Calculated properties

ZnWO4 (zinc tungstate) (space group P1); HSE06; formation energy from the elements: -1.86 eV per atom; vs measured: ZnWO4 (sanmartinite, P2/c): formation enthalpy -294.6 kcal/mol (298 K)